Relaxed structures from a DFT study of interstitial O near the interface of SiO2 on Si3N4

They can include metastable forms and reference structures, such as a clean host or a free molecule. Learned potentials proposed many of the starting structures, and made any amorphous part.

A periodic cell (H11N81O75Si97), relaxed in r2SCAN:
264
Lattice="11.3 0 0 0 11.3 0 0.0291 0.0511 25.4063" pbc="T T T"
O 6.355 10.133 0.145
Si 6.816 8.573 0.219
O 8.988 5.935 0.309
Si 3.226 9.843 0.348
O 10.357 10.532 0.323
Si 1.08 8.127 0.428
N 10.713 7.892 0.533
Si 9.668 2.296 0.648
O 11.187 2.877 0.818
N 4.146 8.422 0.828
O 4.943 5.916 0.863
Si 1.182 1.836 0.968
N 1.637 9.647 0.97
Si 6.097 4.806 1.106
N 3.89 11.199 1.123
Si 3.564 3.536 1.184
N 8.366 3.167 1.281
Si 1.502 5.569 1.331
Si 5.596 10.906 1.313
Si 9.994 6.59 1.401
O 2.648 2.242 1.495
N 6.349 1.026 1.672
N 5.153 3.446 1.712
N 1.802 7.184 1.71
N 9.29 0.944 1.795
N 6.595 7.952 1.816
N 11.151 5.377 1.866
Si 10.552 11.138 1.857
Si 7.828 1.664 2.066
N 2.7 4.643 2.118
N 0.645 0.846 2.222
N 7.096 5.295 2.438
Si 5.012 8.44 2.377
Si 1.285 9.523 2.665
Si 5.595 2.154 2.769
Si 8.075 3.943 2.797
N 5.26 10.062 2.836
Si 7.387 6.936 2.94
N 9.147 7.079 2.887
N 10.909 9.893 2.936
Si 3.847 11.076 2.922
N 1.411 7.833 3.016
H 10.307 9.08 3.001
N 7.144 2.589 3.418
Si 11.006 4.625 3.404
H 3.654 6.864 3.442
N 2.453 10.338 3.59
N 4.373 1.301 3.679
N 0.893 3.432 3.692
N 9.517 3.881 3.739
Si 2.413 4.226 3.725
N 4.382 7.523 3.682
Si 0.703 1.719 3.816
H 9.72 1.904 4.092
N 10.466 1.338 4.464
N 2.471 5.714 4.511
N 11.203 6.024 4.54
Si 9.68 6.725 4.522
Si 1.379 6.968 4.555
N 6.836 7.397 4.566
N 1.959 1.235 4.935
N 3.449 3.573 4.929
Si 3.54 1.921 5.114
N 8.464 5.571 5.127
Si 5.249 7.247 5.136
H 7.443 2.486 5.211
Si 1.923 10.819 5.164
Si 9.062 4.037 5.451
N 0.349 10.47 5.68
Si 10.286 0.355 5.785
Si 3.288 5.051 5.841
N 9.286 7.802 5.828
Si 7.798 6.869 5.91
N 8.09 2.734 5.969
N 4.851 5.71 5.982
N 1.89 7.703 6.097
H 10.954 4.946 6.34
N 3.084 10.191 6.273
N 8.928 10.713 6.267
H 5.568 10.715 6.414
N 5.073 8.319 6.524
N 10.227 4.303 6.631
N 4.189 1.578 6.687
Si 3.359 8.55 6.745
Si 9.301 9.109 6.877
Si 4.304 11.173 6.981
N 10.731 0.89 7.328
N 2.247 5.188 7.261
Si 5.774 5.307 7.399
N 6.994 6.584 7.377
Si 0.355 10.68 7.388
Si 7.48 2.526 7.553
N 6.071 3.584 7.634
Si 1.811 6.819 7.649
N 7.701 9.188 7.733
Si 7.991 10.925 7.745
Si 6.325 8.17 7.831
N 6.81 0.905 7.923
N 10.767 9.316 7.937
Si 4.687 2.594 8.083
N 1.634 0.24 8.156
Si 10.267 3.824 8.234
N 0.6 3.188 8.275
N 3.145 7.708 8.263
Si 0.539 1.529 8.421
N 8.935 2.754 8.515
Si 1.974 4.108 8.575
N 4.231 10.886 8.705
N 4.873 5.578 8.811
N 3.273 3.128 8.865
N 0.581 6.976 8.881
Si 5.675 0.414 9.245
N 8.889 11.193 9.187
Si 0.253 8.624 9.278
Si 4.271 7.053 9.406
N 5.595 8.184 9.438
Si 2.607 10.992 9.436
Si 9.409 1.495 9.593
N 10.225 4.901 9.569
H 5.258 5.03 9.573
N 5.106 1.906 9.708
N 1.711 9.562 9.86
N 11.093 1.305 9.982
H 9.399 4.83 10.145
N 1.731 4.886 10.111
Si 0.259 5.777 10.167
N 6.473 10.674 10.296
Si 3.564 2.329 10.404
N 2.421 1.017 10.673
Si 8.061 11.197 10.674
Si 5.859 9.164 10.828
N 10.91 8.701 10.868
N 8.437 1.599 10.987
N 3.859 6.531 11.009
H 8.798 7.065 11.019
Si 2.928 5.052 11.325
Si 0.652 0.884 11.383
Si 1.177 9.23 11.455
N 3.658 3.503 11.7
Si 9.976 7.556 11.745
N 11.177 6.273 11.813
O 7.035 8.754 11.912
N 4.461 9.202 11.902
N 8.704 10.768 12.232
Si 3.763 7.662 12.304
N 0.946 10.69 12.277
N 2.034 8.036 12.404
Si 9.075 1.184 12.498
N 10.775 1.608 12.608
O 2.23 5.431 12.758
O 5.599 4.749 12.914
Si 1.15 6.63 12.928
Si 7.433 9.947 12.992
N 6.083 11.075 13.034
Si 4.518 3.548 13.245
N 9.619 8.169 13.304
Si 4.603 10.259 13.317
H 10.187 8.987 13.508
O 3.248 11.128 13.545
O 5.401 2.252 13.583
O 8.036 1.648 13.684
N 4.659 7.067 13.737
Si 1.684 10.741 13.814
Si 6.006 5.969 13.899
O 7.461 6.751 13.891
Si 6.501 1.156 13.96
Si 0.1 1.885 14.151
O 1.189 3.07 14.202
O 0.837 6.879 14.515
Si 8.422 7.944 14.509
O 0.886 0.553 14.638
O 3.594 3.736 14.615
N 7.576 9.445 14.64
O 1.492 9.425 14.708
N 4.851 9.551 14.898
O 10.243 2.182 15.221
Si 4.523 7.921 15.238
O 6.171 5.153 15.305
Si 2.251 3.263 15.426
O 6.388 0.536 15.474
Si 1.529 8.01 15.477
Si 6.294 10.192 15.625
O 3.056 7.624 15.827
O 9.14 7.76 15.945
O 2.424 1.831 16.235
O 5.638 7.391 16.324
O 1.538 4.326 16.48
Si 6.334 5.955 16.697
Si 10.23 1.975 16.819
O 10.515 5.756 16.792
O 0.842 8.189 16.925
O 8.737 1.543 17.19
Si 9.317 6.759 17.202
O 6.188 9.944 17.234
O 0.073 0.933 17.267
O 7.842 6.067 17.283
Si 1.68 0.86 17.369
Si 0.211 4.639 17.408
O 1.945 10.534 17.526
O 10.582 3.339 17.575
O 5.507 5.121 17.765
Si 1.189 9.216 18.151
O 4.695 2.768 18.313
Si 7.976 1.756 18.591
O 9.667 7.452 18.638
Si 5.83 10.743 18.605
O 4.372 0.138 18.697
O 6.828 0.674 18.74
O 2.259 1.558 18.716
O 7.281 3.223 18.673
Si 5.795 3.883 18.749
O 11.041 9.672 18.733
O 0.561 5.096 18.906
Si 3.835 1.624 19.077
O 2.01 8.383 19.318
Si 9.947 8.783 19.539
O 9.063 1.405 19.732
O 8.513 9.479 19.784
O 5.989 9.797 19.917
O 5.64 4.567 20.199
O 3.718 6.488 20.253
Si 0.673 4.894 20.505
O 3.946 2.094 20.617
Si 2.4 7.399 20.579
O 1.781 3.729 20.694
Si 7.314 9.76 20.856
O 1.209 6.355 21.001
O 10.586 8.662 21.039
Si 4.724 5.531 21.117
Si 8.945 0.893 21.268
O 10.587 4.436 21.276
Si 3.07 3.142 21.478
O 7.639 11.231 21.505
O 10.218 11.263 21.657
O 2.777 8.272 21.906
O 8.867 2.319 22.047
O 3.889 4.447 22.003
O 5.651 6.459 22.033
O 7.161 8.628 22.003
Si 10.793 9.835 22.166
Si 9.964 3.457 22.454
O 1.052 10.058 22.531
O 2.565 2.231 22.692
Si 6.697 7.334 22.889
O 11.182 2.525 22.953
Si 2.159 9.066 23.17
O 7.993 6.424 23.251
O 10.069 9.296 23.495
Si 1.331 2.678 23.603
O 1.437 4.347 23.73
O 9.282 4.279 23.684
O 3.224 9.873 24.103
O 3.489 6.441 24.207
O 1.445 8.039 24.243
Si 8.286 5.334 24.426
N 5.991 7.74 24.4
Si 2.5 5.191 24.637
H 9.495 1.843 24.702
O 1.433 1.586 24.806
O 3.528 3.968 25.029
O 6.875 4.765 25.039
Si 9.898 9.177 25.088
Si 4.598 7.141 25.207
O 8.388 8.719 25.282

A periodic cell (H22N162O151Si194, charge +2), relaxed in HSE06:
529
Lattice="11.3 11.3 0 -11.3 11.3 0 0.0291 0.0511 25.4063" pbc="T T T"
O 1.672 6.36 0.129
Si 1.075 7.921 0.143
O -4.977 10.134 0.142
O 6.263 10.115 0.124
Si -4.429 8.608 0.237
Si 6.849 8.604 0.235
O -2.345 5.944 0.303
Si -8.081 9.713 0.303
Si 3.214 9.763 0.327
O -0.831 10.587 0.288
O 10.482 10.565 0.318
O -2.303 17.203 0.368
N 1.789 17.771 0.351
N -0.59 19.162 0.428
N -0.579 7.874 0.476
Si -1.649 2.219 0.648
Si -1.682 13.646 0.67
O -0.143 2.853 0.787
O 4.976 5.87 0.821
N 4.11 8.316 0.809
N -7.104 8.358 0.811
O 4.998 17.217 0.793
Si 1.173 1.854 0.94
N 1.676 20.563 0.877
N 1.675 9.347 0.958
O -0.211 14.266 0.975
Si 3.612 3.628 1.105
N -7.505 11.12 1.087
N 3.802 11.165 1.11
Si 1.154 13.331 1.06
Si -5.141 16.079 1.102
Si 6.125 16.093 1.077
N -2.937 3.101 1.288
Si -5.775 10.89 1.29
Si 5.531 10.916 1.281
N -3.023 14.465 1.297
Si 3.48 15.127 1.332
Si -1.351 6.62 1.369
O -8.673 13.683 1.376
Si -1.293 17.919 1.412
Si 1.452 5.693 1.559
N -5.02 12.319 1.639
N 6.299 12.335 1.625
O 2.56 13.831 1.683
N -6.151 14.772 1.744
N 5.095 14.81 1.725
N 6.589 7.945 1.813
N -4.67 7.953 1.825
Si -0.758 11.203 1.813
N 9.286 12.166 1.815
N -2.057 12.251 1.756
N -0.185 5.404 1.892
Si 10.616 11.094 1.877
N -0.1 16.817 2.011
Si 1.526 17.435 1.972
N 2.722 4.746 2.059
Si -3.535 12.945 2.051
Si 7.808 12.906 2.069
N 0.686 0.845 2.195
N 0.677 12.154 2.197
N 2.716 16.26 2.339
N -4.172 5.276 2.413
N 1.44 7.194 2.39
Si -6.265 8.404 2.372
Si 5.003 8.412 2.365
N -4.2 16.596 2.456
Si 1.226 9.618 2.597
Si 1.309 20.486 2.574
Si 5.55 13.47 2.723
Si -3.237 3.898 2.79
N -6.085 10.041 2.806
N 5.216 10.047 2.793
Si -5.758 13.427 2.759
Si -3.264 15.218 2.84
N -2.144 7.089 2.883
N -0.434 9.919 2.869
Si -7.536 10.998 2.881
Si 3.815 11.071 2.908
N -2.161 18.426 2.89
H -1.025 20.332 2.95
N -0.319 21.052 2.854
Si -3.913 6.914 2.95
H -1.063 9.131 2.954
Si -3.914 18.238 2.956
N 1.481 18.842 3.079
Si -0.316 4.599 3.435
N 1.343 7.931 3.356
N -4.204 13.844 3.423
N 7.11 13.856 3.397
H 3.69 6.796 3.478
N -8.916 10.181 3.507
Si -0.316 15.929 3.467
H 3.627 18.179 3.475
N 0.907 3.422 3.637
N 2.43 10.3 3.569
N -7 12.556 3.622
N -1.793 3.853 3.747
Si 2.421 4.228 3.696
N -6.888 7.475 3.685
N 4.353 7.526 3.697
N 4.35 12.591 3.653
N 0.88 14.73 3.738
Si 0.712 1.681 3.789
Si 0.711 13.007 3.843
N -1.802 15.154 3.754
Si 2.386 15.546 3.855
H -1.574 1.862 4.08
H -1.554 13.229 4.135
N -0.825 1.291 4.433
N -0.833 12.594 4.445
N 2.457 5.7 4.548
Si -1.652 6.716 4.522
Si -1.65 18.029 4.526
N -0.115 6.02 4.561
N -4.468 7.372 4.574
N 6.809 7.403 4.57
N -0.145 17.308 4.643
N 2.411 16.97 4.735
Si 1.344 18.225 4.729
N 3.43 3.539 4.893
Si 1.345 6.881 4.882
N -9.347 12.449 4.874
N 1.97 12.485 4.93
N 3.447 14.842 4.994
N -2.848 5.557 5.106
Si -9.408 10.718 5.091
Si -7.787 13.169 5.08
Si 3.547 13.187 5.122
N -2.881 16.866 5.088
Si -6.054 7.207 5.16
Si 5.234 7.24 5.162
Si 1.918 10.773 5.177
H -3.851 13.752 5.202
H 7.425 13.764 5.206
Si -2.265 4.021 5.465
Si -2.269 15.345 5.473
N 0.341 10.425 5.676
N 0.325 21.716 5.661
N -2.019 7.776 5.832
Si -1.016 11.619 5.779
Si 10.287 11.613 5.771
N -2.045 19.084 5.834
Si 3.3 4.998 5.864
Si -3.51 6.849 5.919
Si -3.524 18.16 5.909
N 4.847 5.683 5.987
N -3.216 14.017 5.962
N 8.069 14.014 5.963
Si 3.311 16.301 5.966
N 4.874 16.97 6.02
N -8.229 10.148 6.226
N 1.86 19.002 6.211
N 1.88 7.658 6.29
N 3.077 10.131 6.28
N -2.37 10.678 6.263
N 8.921 10.686 6.265
H -0.453 5.026 6.406
H -5.754 10.692 6.395
H 5.56 10.669 6.412
H -0.491 16.374 6.408
N -6.233 8.282 6.544
N 5.066 8.283 6.568
N -1.124 4.317 6.66
N 4.189 12.833 6.69
N -7.137 12.853 6.654
N -1.153 15.66 6.683
Si -7.943 8.529 6.794
Si 3.374 8.52 6.861
Si -2.005 9.084 6.887
Si -2.003 20.388 6.886
Si -7.025 11.145 6.952
Si 4.301 11.133 6.986
N -0.566 0.852 7.306
N 2.274 5.144 7.292
N -0.573 12.156 7.318
N -4.292 6.555 7.389
Si 0.34 10.644 7.394
N 2.288 16.474 7.374
Si -5.522 16.571 7.409
Si 5.797 16.572 7.432
N -4.311 17.851 7.375
Si 0.353 21.936 7.371
Si -3.826 13.793 7.547
Si 7.471 13.787 7.556
N -5.24 14.846 7.615
N -3.604 9.161 7.717
N 7.699 9.16 7.728
Si -3.318 10.898 7.736
Si 7.984 10.896 7.745
N 6.069 14.843 7.65
Si 1.835 18.097 7.744
Si 1.874 6.755 7.803
Si -4.973 8.137 7.844
Si 6.343 8.13 7.862
N -0.542 9.274 7.942
N -4.504 12.173 7.896
N 6.797 12.168 7.919
N -0.541 20.581 7.939
N -9.668 11.505 8.127
N 1.627 11.513 8.139
Si -6.618 13.848 8.068
Si 4.682 13.851 8.098
N 0.593 3.153 8.257
Si -1.04 3.788 8.252
N 0.582 14.466 8.262
Si -1.052 15.109 8.26
N 3.173 18.996 8.32
Si 0.535 1.489 8.405
N 3.201 7.662 8.371
Si 0.531 12.804 8.413
N -2.365 2.711 8.501
N -2.372 14.02 8.507
Si 1.971 4.053 8.594
Si 1.958 15.367 8.63
N 4.22 10.84 8.705
N -7.087 10.855 8.676
N 4.911 5.527 8.842
N 4.911 16.844 8.847
N 0.593 6.939 8.943
N -8.025 14.385 8.863
N 3.264 14.384 8.879
N 0.586 18.251 8.936
N -2.424 11.165 9.174
N 8.883 11.157 9.181
Si -5.635 11.671 9.219
Si 5.668 11.67 9.247
Si 0.243 8.597 9.296
Si 0.237 19.904 9.297
Si -8.708 10.969 9.421
Si 2.59 10.972 9.432
Si 4.303 18.318 9.437
Si 4.345 6.995 9.475
N -5.677 8.149 9.452
N 5.652 8.131 9.475
N -1.062 4.846 9.596
Si -1.892 12.76 9.578
Si 9.412 12.753 9.578
H -6.011 16.241 9.578
N -1.079 16.165 9.605
H 5.284 16.291 9.609
N -6.197 13.163 9.686
N 5.093 13.157 9.711
N 1.692 9.544 9.852
N 1.688 20.851 9.855
N -0.207 1.266 9.961
N -0.212 12.567 9.967
H -1.907 4.822 10.146
N 1.746 4.851 10.121
Si 0.263 5.731 10.206
H -1.909 16.112 10.176
N 1.713 16.135 10.16
Si 0.252 17.046 10.206
N -4.833 10.649 10.28
N 6.476 10.641 10.296
Si -7.728 13.594 10.401
Si 3.559 13.596 10.417
N -8.888 12.295 10.65
Si -3.249 11.179 10.667
Si 8.062 11.172 10.675
N 2.405 12.291 10.663
Si -5.426 9.139 10.834
N -0.386 8.667 10.885
Si 5.889 9.131 10.855
N -0.396 19.982 10.889
H -2.489 7.022 11.034
N -2.86 12.874 10.97
N 8.444 12.87 10.97
N 3.868 17.794 11.026
H -2.496 18.333 11.032
N 3.904 6.475 11.057
Si 2.947 5.014 11.34
Si 2.932 16.324 11.347
Si 0.654 0.858 11.364
Si 0.647 12.153 11.372
Si 1.183 9.201 11.457
Si 1.176 20.511 11.457
N -7.62 14.768 11.701
N 3.663 14.774 11.706
N -0.116 6.241 11.838
Si -1.318 7.523 11.765
N -0.125 17.557 11.839
Si -1.328 18.834 11.767
O -4.238 8.743 11.901
O 7.07 8.736 11.927
N -6.819 9.169 11.902
N 4.492 9.155 11.918
N -2.587 10.755 12.217
N 8.717 10.757 12.23
Si -7.531 7.637 12.31
Si 3.782 7.626 12.333
N -10.344 10.679 12.263
N 0.954 10.666 12.266
N 2.052 8.004 12.389
N 2.044 19.319 12.391
Si -2.216 12.468 12.481
Si 9.086 12.471 12.483
N -0.51 1.593 12.584
N -0.511 12.886 12.593
O 2.238 5.402 12.761
O 2.241 16.722 12.775
Si 1.168 6.608 12.931
O 5.592 16.036 12.933
Si 1.161 17.92 12.93
Si -3.852 9.934 12.984
Si 7.457 9.933 13.004
N -5.201 11.056 13.018
N 6.102 11.053 13.028
O -5.7 16.024 12.988
N -1.679 8.149 13.315
Si -6.677 10.237 13.304
Si 4.625 10.235 13.312
Si -6.782 14.817 13.261
Si 4.522 14.827 13.251
N -1.708 19.448 13.32
H -1.113 8.966 13.517
O -8.026 11.116 13.505
O 3.272 11.108 13.504
H -1.123 20.247 13.542
O -5.904 13.522 13.592
O 5.407 13.533 13.572
N -6.644 7.055 13.747
O -3.261 12.942 13.654
O 8.041 12.946 13.655
N 4.65 7.049 13.784
Si -9.587 10.748 13.784
Si 1.711 10.739 13.789
Si -5.295 5.96 13.907
O -3.846 6.747 13.879
Si -4.786 12.439 13.943
Si 6.514 12.446 13.941
Si -5.316 17.244 13.976
O -3.863 18.023 13.968
Si 0.106 1.878 14.129
Si 0.109 13.174 14.139
O 1.144 3.103 14.217
O 1.155 14.393 14.221
O 0.866 6.876 14.514
Si -2.888 7.932 14.506
O 0.841 18.192 14.505
Si -2.895 19.232 14.535
O 3.575 3.712 14.61
N -3.719 9.437 14.629
O -10.354 11.879 14.608
O 0.94 11.866 14.611
O 3.589 15.01 14.608
O 1.519 9.422 14.675
N 7.574 9.44 14.652
O 1.512 20.735 14.67
N -6.439 9.547 14.889
N 4.856 9.552 14.899
O -1.07 2.116 15.189
Si -6.78 7.922 15.236
O -1.066 13.421 15.2
O -5.106 5.163 15.315
Si 4.522 7.932 15.266
Si 2.221 3.293 15.422
Si 2.236 14.593 15.425
O -5.185 16.457 15.407
Si 1.533 19.33 15.449
Si 1.541 8.023 15.463
O -4.889 11.825 15.455
O 6.404 11.839 15.457
Si -4.995 10.187 15.609
Si 6.293 10.202 15.622
O 3.051 18.945 15.824
O 3.057 7.647 15.861
O -2.2 7.759 15.956
O -2.172 19.079 15.97
O -5.669 7.4 16.324
O -8.906 13.183 16.26
O 2.384 13.181 16.266
O 5.632 7.422 16.367
O 1.529 4.378 16.466
O 1.564 15.698 16.456
Si -4.978 5.968 16.705
Si -1.085 1.979 16.788
O -0.806 5.808 16.834
Si -1.069 13.305 16.803
O -0.777 17.104 16.82
Si -4.97 17.3 16.766
O 0.826 8.234 16.89
O 0.815 19.546 16.871
Si -2.02 6.794 17.232
O -5.101 9.962 17.225
O 6.155 9.98 17.233
O 8.729 12.849 17.173
O -2.583 12.968 17.195
Si -1.98 18.092 17.229
O 0.059 0.965 17.285
O -3.488 6.095 17.334
O 0.049 12.252 17.287
O -3.454 17.397 17.32
Si 0.192 4.668 17.378
Si -9.639 12.193 17.369
Si 1.658 12.199 17.389
Si 0.242 15.985 17.389
O -0.736 3.369 17.497
O -9.355 10.579 17.491
O 1.945 10.575 17.509
O -0.671 14.676 17.509
O 5.461 16.424 17.737
O -5.775 16.535 17.918
Si 1.19 9.255 18.106
Si 1.193 20.552 18.094
O -6.637 14.113 18.28
O 4.666 14.094 18.379
Si -5.444 10.774 18.584
Si 5.814 10.773 18.606
Si -3.343 13.129 18.595
Si 7.952 13.085 18.557
O 7.26 14.547 18.606
O -1.664 7.512 18.658
O -0.24 9.701 18.72
O -6.908 11.467 18.682
O -4.47 12.025 18.702
O 6.821 11.995 18.732
O -9.041 12.867 18.732
O 2.241 12.868 18.746
Si 5.784 15.211 18.734
O -1.633 18.793 18.663
O -0.235 20.997 18.725
O 4.362 11.465 18.752
O -4.074 14.578 18.756
Si -5.56 15.211 18.789
O 0.565 5.075 18.892
O 0.601 16.406 18.893
Si -7.46 12.938 19.033
Si 3.809 12.943 19.131
O 2.035 8.395 19.244
O 2.063 19.706 19.195
Si -1.348 8.848 19.537
Si -1.335 20.131 19.541
O -2.258 12.799 19.733
O 9.027 12.782 19.72
O 8.533 9.533 19.783
O -2.757 9.584 19.787
O 6.001 9.817 19.911
O -5.28 9.862 19.919
O 5.718 15.933 20.171
O 3.8 17.863 20.196
O -5.874 15.753 20.3
O 3.7 6.507 20.356
Si 0.67 4.965 20.482
Si 2.384 7.487 20.548
Si 0.726 16.272 20.492
Si 2.475 18.772 20.472
O -7.327 13.436 20.588
O 1.851 3.852 20.713
O 3.908 13.405 20.675
O 1.817 15.105 20.734
Si 7.328 9.808 20.838
Si -3.956 9.851 20.857
O 1.289 17.741 20.931
O 1.206 6.427 20.966
O -0.696 8.75 21.035
O -0.704 20.045 21.046
Si 4.805 16.916 21.065
Si 4.74 5.599 21.164
Si 8.922 12.256 21.242
O -0.676 4.479 21.278
Si -2.354 12.29 21.264
O -0.666 15.843 21.272
Si 3.033 3.086 21.44
O -3.663 11.332 21.504
O 7.633 11.277 21.498
Si 3.118 14.539 21.506
O -1.094 11.355 21.639
O 10.207 11.355 21.624
O 2.85 19.759 21.714
O 2.79 8.427 21.806
O 5.761 6.428 22.039
O -5.559 6.554 21.963
O -4.063 8.715 22.006
O 7.178 8.66 21.983
O 8.884 13.676 22.038
O 3.971 15.843 21.955
Si -0.489 9.947 22.137
O -2.359 13.709 22.052
Si -0.484 21.248 22.135
O 3.827 4.489 22.234
Si -1.33 3.508 22.444
O 1.079 10.267 22.405
Si -1.268 14.855 22.446
O 1.09 21.564 22.383
O -8.75 13.467 22.64
O 2.651 13.759 22.818
Si -4.524 7.399 22.852
Si 6.779 7.379 22.892
O -0.093 2.618 22.972
Si 2.147 9.243 23.045
O -0.028 13.989 22.99
Si 2.167 20.502 22.963
O -3.259 6.445 23.222
O -3.227 17.791 23.281
O -1.194 9.403 23.481
O -1.202 20.741 23.488
Si 1.35 2.642 23.606
O -1.99 4.313 23.682
Si 1.394 14.242 23.672
O -1.976 15.644 23.681
O 1.694 4.278 23.78
Si 3.206 4.874 23.825
O 1.44 15.916 23.759
O 1.258 19.444 23.795
O 3.734 6.385 23.999
O 1.302 8.23 23.966
O 3.668 17.837 24.015
O -8.093 9.817 24.059
O 3.22 9.892 24.088
Si -3.013 5.35 24.397
N -5.189 7.77 24.39
N 6.067 7.754 24.403
Si -2.968 16.669 24.437
Si 2.531 16.798 24.587
H 9.472 13.081 24.696
H -1.771 13.238 24.698
O 1.432 1.55 24.786
O 3.863 3.913 24.92
O 1.475 13.19 24.907
O -4.395 4.728 25.012
O -4.39 16.086 25.013
Si -6.598 7.155 25.133
Si -1.34 9.242 25.071
Si -1.359 20.547 25.076
Si 4.684 7.104 25.167
O 3.345 15.531 25.193
O 8.418 8.865 25.346
O -2.851 8.848 25.363
Si 1.068 19.287 25.385
